DFT results

Task: estimate the PBE0-D3(BJ)/SMD//B3LYP-D4 result for the wet-etch step in which HF2⁻(aq) cleaves the Si-Si bond of SiH3-SiH3 (cluster model of Si) (with 6 extra water molecules treated explicitly, 1 mol L⁻¹ etchant, direct pathway involving no adduct) (remark: this method missed its lab check).
Answer: Gibbs free energy barrier at 25 °C (largest rise from the reactants or any preceding minimum) 104.0 kJ/mol and base-10 logarithm of the per-bond Eyring rate in s⁻¹ at 25 °C and an etchant concentration of 1 mol L⁻¹ -5.4

Task: estimate the r²SCAN on r²SCAN+rVV10 geometries result for a surface W atom (bonded to 10 W, and to Al of the adsorbate; level with the adsorbate-free surface's top heavy atom; one of 2 alike) beside the adsorbed product of the step AlMe2(OiPr) → AlMe(OiPr)* + Me* on bare W(110) (coverage 0.88 per nm²) (remark: the product may have lower forms).
Answer: initial-state Bader charge of W (no core hole) -0.51 e, q_Bader(W) with the core hole (hole charge included) -1.14 e and initial-state ΔBE(W 4f7/2) range across like atoms (max − min) 0.20 eV